Simulation summary

trigonal Ir2MgSr3O9 (P-3m1) was studied in DFT-r2SCAN, where its log moment slope with log volume equals 0.26 and its hydrostatic bulk modulus equals 159 GPa. orthorhombic VZrB3 (Cmcm) was studied in DFT-r2SCAN, where its states at the Fermi level equals 0.20 per eV per atom. BaSr4Tl5 (P4/mmm) was studied in DFT-r2SCAN, where its mean Bader charge (Ba) equals 1.15 e, its mean Bader charge (Sr) equals 1.31 e and its mean Bader charge (Tl) equals -1.28 e. orthorhombic AlMnCr2 (Immm) was studied in DFT-r2SCAN, where its field gradient Vzz (Cr) equals -0.91 ×10²¹ V/m², its field gradient's asymmetry (Cr) equals 0.33, its quadrupole coupling size (Cr) equals 3.29 MHz, its highest NQR line (Cr) equals 1.67 MHz, its field gradient Vzz (Mn) equals -2.15 ×10²¹ V/m² and its field gradient's asymmetry (Mn) equals 0.50. Within r2SCAN+rVV10, K3TaPo2Se2 (Fmm2) is found to have a mean Bader basin volume (K) of 23.4 Å³, a mean Bader basin volume (Ta) of 18.2 Å³, a mean Bader basin volume (Po) of 57.1 Å³ and a mean Bader basin volume (Se) of 44.5 Å³. Within r2SCAN+rVV10, monoclinic NpLi2Rb2Te4 (C2/m) is found to have an electron density of states mass of 8.6 m_e, an effective density of conduction states at 300 K of 6.4e+20 per cm³, a distance to the next conduction band of its spin of 0.01 eV, a hole mass of 1.5 m_e, a hole density of states mass of 2.5 m_e and an effective density of valence states at 300 K of 9.7e+19 per cm³. Within DFT-r2SCAN, TmSnGe (Cmcm) is found to have a states at Fermi level with spin-orbit coupling of 0.39 per eV per atom. Within DFT-r2SCAN, orthorhombic Fe2CaSiC (Cmcm) is found to have a largest spin moment within a sphere of 1.65 μB and a best other order less best altermagnet of -63 meV per magnetic atom. Within r2SCAN with spin–orbit coupling, monoclinic ScY2Na3S6 (C2/m) is found to have a valence split off energy of 0.10 eV, a valence spin splitting of 0.00 meV, a valence spin splitting coefficient α of 0.00 eV Å, a conduction spin splitting of 0.00 meV and a conduction spin splitting coefficient α of 0.00 eV Å. Within r2SCAN+rVV10, monoclinic C5H6N3NaO7 (P21/m) is found to have an elastic constant (C11) of 27.4 GPa, an elastic constant (C12) of 16.7 GPa, an elastic constant (C13) of 19.9 GPa, an elastic constant (C22) of 64.5 GPa, an elastic constant (C23) of 28.9 GPa and an elastic constant (C33) of 40.9 GPa. tetragonal PtFe2MnN (P4/mmm) was studied in DFT-r2SCAN, where its absorption of a small sphere in water (400 to 700 nm) equals 13 μm²/μm³ and its absorption of a small sphere in water (700 to 1350 nm) equals 6.1 μm²/μm³. Within r2SCAN+rVV10, triclinic C26H48Cl2P2Pd (P1) is found to have an electron mass (along a) of 1.6 m_e and an electron mass (at 8° from the normal to the ab plane) of 31 m_e.